r2SCAN meta-GGA predicts that a Zn atom (bonded to 4 O; 2.67 Å from the defect) at an O vacancy holding one H (charge -1; as H on metal; the missing O was bonded to 1 In, 1 Ga and 2 Zn; nearest metals Ga at 1.9 Å, In at 2.2 Å, Zn at 2.2 Å, Zn at 2.7 Å and Zn at 3.6 Å) in amorphous InGaZnO$_4$ cooled from the melt at 270 K/ps (remark: not checked against measurements; a learned potential made the glass; it may ionize in a larger cell; metals trap two of the electrons, and in HSE06 such forms are almost never as stable as charge +1; without the cell's charged background, about 0.2 eV higher per unit of positive charge; with the core hole its sign may differ) has an initial-state ΔBE(Zn 1s) vs. the Zn mean in the defect-free film of 0.00 eV and a Zn 1s binding energy shift in the initial-state approximation, relative to the same atom without the defect of 0.06 eV.
r2SCAN meta-GGA predicts that a Zn atom (with a share of the trapped electrons; neighbours O at 1.95 and 1.99 Å; nearest metal Zn at 2.39 Å; 1.36 Å from the defect) at an O vacancy (charge 0; the missing O was bonded to 4 Zn; nearest metals Zn at 1.4 Å, Zn at 1.9 Å, Zn at 1.9 Å, Ga at 3.3 Å and Zn at 3.5 Å) in a-GaZnO (Ga:Zn = 1:5) (remark: not checked against measurements; a learned potential made the glass; with the core hole its sign may differ) has an initial-state ΔBE(Zn 1s) vs. the Zn mean in the defect-free film of 1.38 eV and a Zn 1s binding energy shift in the initial-state approximation, relative to the same atom without the defect of 0.79 eV.
r2SCAN meta-GGA gives a Zn atom (bonded to 4 O; 3.43 Å from the defect) at an O vacancy (charge +2; the missing O was bonded to 1 In, 1 Ga and 1 Zn; nearest metals In at 2.4 Å, Zn at 2.4 Å, Ga at 3.2 Å, Ga at 3.3 Å and In at 3.4 Å) in amorphous In-Ga-Zn oxide (In:Ga:Zn = 1:3:2) (remark: not checked against measurements; a learned potential made the glass; includes a lasting rearrangement of the glass; without the cell's charged background, about 0.2 eV higher per unit of positive charge; with the core hole its sign may differ) an initial-state ΔBE(Zn 1s) vs. the Zn mean in the defect-free film of 0.26 eV and a Zn 1s binding energy shift in the initial-state approximation, relative to the same atom without the defect of 0.45 eV.
r2SCAN meta-GGA gives a Zn atom (bonded to 4 O; 3.58 Å from the defect) at an O vacancy (charge 0; the missing O was bonded to 2 In and 1 Ga; nearest metals Ga at 1.5 Å, In at 1.8 Å, In at 2.5 Å, Ga at 3.4 Å and Zn at 3.5 Å) in a-InGaZnO (In:Ga:Zn = 3:1:2) (remark: not checked against measurements; a learned potential made the glass; with the core hole its sign may differ) an initial-state ΔBE(Zn 1s) vs. the Zn mean in the defect-free film of 0.09 eV and a Zn 1s binding energy shift in the initial-state approximation, relative to the same atom without the defect of -0.17 eV.
r2SCAN meta-GGA predicts that a Zn atom (bonded to 4 O; 3.00 Å from the defect) at an O vacancy (charge 0; the missing O was bonded to 1 In and 3 Zn; nearest metals In at 1.5 Å, Zn at 1.8 Å, Zn at 1.9 Å, Zn at 2.6 Å and Zn at 3.0 Å) in a-InGaZnO (In:Ga:Zn = 5:1:6) (remark: not checked against measurements; a learned potential made the glass; with the core hole its sign may differ) has an initial-state ΔBE(Zn 1s) vs. the Zn mean in the defect-free film of 0.12 eV and a Zn 1s binding energy shift in the initial-state approximation, relative to the same atom without the defect of 0.12 eV.
r2SCAN meta-GGA predicts that a Zn atom (bonded to 4 O; to 5 O without the defect; 3.99 Å from the defect) at an O vacancy (charge +2; the missing O was bonded to 1 In and 2 Ga; nearest metals Ga at 2.1 Å, In at 2.4 Å, Ga at 2.5 Å, Ga at 3.2 Å and Ga at 3.4 Å) in a-InGaZnO (In:Ga:Zn = 1:2:1) (remark: not checked against measurements; a learned potential made the glass; without the cell's charged background, about 0.2 eV higher per unit of positive charge; with the core hole its sign may differ) has an initial-state ΔBE(Zn 1s) vs. the Zn mean in the defect-free film of 0.39 eV and a Zn 1s binding energy shift in the initial-state approximation, relative to the same atom without the defect of 0.10 eV.
r2SCAN meta-GGA gives a Zn atom (bonded to 4 O; 3.41 Å from the defect) at an O vacancy (charge +2; the missing O was bonded to 4 In; nearest metals In at 2.1 Å, In at 2.4 Å, In at 2.6 Å, In at 2.6 Å and Zn at 3.4 Å) in a-InGaZnO (In:Ga:Zn = 10:1:1) (remark: not checked against measurements; a learned potential made the glass; without the cell's charged background, about 0.2 eV higher per unit of positive charge; with the core hole its sign may differ) an initial-state ΔBE(Zn 1s) vs. the Zn mean in the defect-free film of 0.71 eV and a Zn 1s binding energy shift in the initial-state approximation, relative to the same atom without the defect of 0.43 eV.
r2SCAN meta-GGA gives a Zn atom (bonded to 4 O; 2.68 Å from the defect) at interstitial H (charge +1; as a hydroxyl; nearest metals Zn at 2.7 Å, In at 2.7 Å, In at 2.9 Å, Zn at 3.0 Å and In at 3.2 Å) in a-InZnO (In:Zn = 2:1) (remark: not checked against measurements; a learned potential made the glass; without the cell's charged background, about 0.2 eV higher per unit of positive charge; with the core hole its sign may differ) an initial-state ΔBE(Zn 1s) vs. the Zn mean in the defect-free film of 0.22 eV and a Zn 1s binding energy shift in the initial-state approximation, relative to the same atom without the defect of 0.05 eV.
r2SCAN meta-GGA gives a Zn atom (bonded to 4 O; 3.93 Å from the defect) at an O vacancy (charge 0; the missing O was bonded to 3 In; nearest metals In at 1.8 Å, In at 1.9 Å, In at 2.7 Å, Zn at 3.0 Å and Zn at 3.3 Å) in a-InZnO (In:Zn = 1:1) (remark: not checked against measurements; a learned potential made the glass; with the core hole its sign may differ) an initial-state ΔBE(Zn 1s) vs. the Zn mean in the defect-free film of 0.02 eV and a Zn 1s binding energy shift in the initial-state approximation, relative to the same atom without the defect of 0.09 eV.
r2SCAN meta-GGA gives a Zn atom (bonded to 4 O; 3.67 Å from the defect) at an O vacancy holding two H (charge +2; as one H on metal and a hydroxyl; the missing O was bonded to 3 In; nearest metals In at 2.0 Å, In at 2.2 Å, In at 2.2 Å, Ga at 3.0 Å and Zn at 3.1 Å) in a-InGaZnO (In:Ga:Zn = 4:2:3) (remark: not checked against measurements; a learned potential made the glass; without the cell's charged background, about 0.2 eV higher per unit of positive charge; with the core hole its sign may differ) an initial-state ΔBE(Zn 1s) vs. the Zn mean in the defect-free film of 0.26 eV and a Zn 1s binding energy shift in the initial-state approximation, relative to the same atom without the defect of 0.02 eV.
r2SCAN meta-GGA predicts that a Zn atom (bonded to 4 O; 3.50 Å from the defect) at an O vacancy holding two H (charge +2; as one H on metal and a hydroxyl; the missing O was bonded to 2 In and 2 Zn; nearest metals Zn at 1.9 Å, In at 2.0 Å, In at 2.3 Å, Zn at 3.0 Å and Zn at 3.5 Å) in a-InZnO (In:Zn = 1:2) (remark: not checked against measurements; a learned potential made the glass; without the cell's charged background, about 0.2 eV higher per unit of positive charge; with the core hole its sign may differ) has an initial-state ΔBE(Zn 1s) vs. the Zn mean in the defect-free film of 0.27 eV and a Zn 1s binding energy shift in the initial-state approximation, relative to the same atom without the defect of 0.13 eV.
r2SCAN meta-GGA gives a Zn atom (bonded to 5 O; 3.35 Å from the defect) at an O vacancy (charge +2; the missing O was bonded to 2 In and 2 Zn; nearest metals In at 2.0 Å, Zn at 2.3 Å, Zn at 2.3 Å, In at 3.0 Å and Zn at 3.4 Å) in amorphous In-Ga-Zn oxide (In:Ga:Zn = 3:1:1) (remark: not checked against measurements; a learned potential made the glass; includes a lasting rearrangement of the glass; without the cell's charged background, about 0.2 eV higher per unit of positive charge; with the core hole its sign may differ) an initial-state ΔBE(Zn 1s) vs. the Zn mean in the defect-free film of 0.18 eV and a Zn 1s binding energy shift in the initial-state approximation, relative to the same atom without the defect of 0.04 eV.
r2SCAN meta-GGA gives a Zn atom (bonded to 4 O; 2.56 Å from the defect) at interstitial H (charge +1; as a hydroxyl; nearest metals Ga at 2.4 Å, Zn at 2.5 Å, Zn at 2.5 Å, Zn at 2.6 Å and Zn at 2.8 Å) in amorphous Ga-Zn oxide (Ga:Zn = 1:2) (remark: not checked against measurements; a learned potential made the glass; includes a lasting rearrangement of the glass; without the cell's charged background, about 0.2 eV higher per unit of positive charge; with the core hole its sign may differ) an initial-state ΔBE(Zn 1s) vs. the Zn mean in the defect-free film of 0.00 eV and a Zn 1s binding energy shift in the initial-state approximation, relative to the same atom without the defect of 0.18 eV.
r2SCAN meta-GGA predicts that a Zn atom (bonded to 4 O; 3.50 Å from the defect) at interstitial H (charge +1; as a hydroxyl; nearest metals Zn at 2.3 Å, Zn at 2.4 Å, Zn at 2.4 Å, Zn at 2.6 Å and Zn at 2.6 Å) in a-InZnO (In:Zn = 1:3) (remark: not checked against measurements; a learned potential made the glass; without the cell's charged background, about 0.2 eV higher per unit of positive charge; with the core hole its sign may differ) has an initial-state ΔBE(Zn 1s) vs. the Zn mean in the defect-free film of -0.14 eV and a Zn 1s binding energy shift in the initial-state approximation, relative to the same atom without the defect of 0.08 eV.
r2SCAN meta-GGA gives a Zn atom (bonded to 4 O; 3.34 Å from the defect) at interstitial H (charge -1; as H on metal; nearest metals Ga at 1.6 Å, Zn at 2.0 Å, Zn at 2.1 Å, Zn at 3.2 Å and Zn at 3.3 Å) in a-InGaZnO (In:Ga:Zn = 1:3:6) (remark: not checked against measurements; a learned potential made the glass; usually not the lowest form at this charge; without the cell's charged background, about 0.2 eV higher per unit of positive charge; with the core hole its sign may differ) an initial-state ΔBE(Zn 1s) vs. the Zn mean in the defect-free film of -0.50 eV and a Zn 1s binding energy shift in the initial-state approximation, relative to the same atom without the defect of -0.55 eV.
r2SCAN meta-GGA predicts that a Zn atom (bonded to 4 O; 3.77 Å from the defect) at an O vacancy (charge +2; the missing O was bonded to 1 Ga and 2 Zn; nearest metals Zn at 1.9 Å, Zn at 2.1 Å, Ga at 2.6 Å, Ga at 3.1 Å and Zn at 3.2 Å) in a-InGaZnO (In:Ga:Zn = 1:1:2) (remark: not checked against measurements; a learned potential made the glass; without the cell's charged background, about 0.2 eV higher per unit of positive charge; with the core hole its sign may differ) has an initial-state ΔBE(Zn 1s) vs. the Zn mean in the defect-free film of 0.31 eV and a Zn 1s binding energy shift in the initial-state approximation, relative to the same atom without the defect of 0.07 eV.